Calculated properties

crystal  space group  system  theory  remark  result
monoclinic Pb2HgS3  C2/m  (100) surface plane, 12.0 Å film  HSE06  -  calculated E_gap 1.8 eV
hexagonal CrV2WN4  P-6m2  S_N defect (next to 3 V and 3 W), 1 in 16  HSE06  -  density of states within about 0.4 eV of the Fermi energy 0.402 states/eV per atom
tetragonal Ta3W4Mo  P4/mmm  (110) surface plane, 6.8 Å film  HSE06  -  calculated E_gap 0.0 eV
tetragonal CdHg2S3  I-4m2  (100) surface plane, 8.3 Å film  optB88-vdW  -  calculated E_gap 1.0 eV
orthorhombic Nb6Se3S  Amm2  -  rev-vdW-DF2  -  mean atomic volume 19 Å^3/atom
Ba2ZnNSb  P21/m  -  MACE-MPA-0 (machine-learned potential)  -  K_0 36 GPa
pyrite PdN2  -  (110) surface plane, 5.1 Å film  HSE06  -  calculated E_gap 0.0 eV
trigonal IrNi2Sb6  P-31m  (10-10) surface plane, 11.5 Å film  PBEsol  -  E_vac − E_F 4.6 eV
NiAs-type TiSe  P63/mmc  Fe substituting for Ti, 1 in 18  r²SCAN  doubtful: the cells may be in different spin or electronic states, so their differences needn't come from the stated change  unit cell dimension a 3.544 Å; lattice parameter c 6.578 Å; ΔV_atom/V_atom 4.317 %
Pd5Se4  P21/c  (001) surface, 10.8 Å film  r²SCAN  -  surface energy σ 0.6 J m⁻²
tetragonal Zr5Al3  I4/mcm  -  r²SCAN  -  density of states within about 0.4 eV of the Fermi energy 1.026 states/eV per atom
Zr2PtAu3  P4mm  Mo substituting for Zr (next to 6 Au and 4 Pt), 1 in 8  PBEsol  -  substitutional energy 3.2 eV